Computed values

Calculations on hexagonal CuLaS$_{2}$ in No. 194 with HSE06 yield a calculated energy gap of 3.24 eV.

Calculations on rhombohedral GaIn$_{3}$N$_{4}$ in No. 166 (at a pressure of 2.5 GPa) with LDA yield a calculated energy gap of 0.41 eV.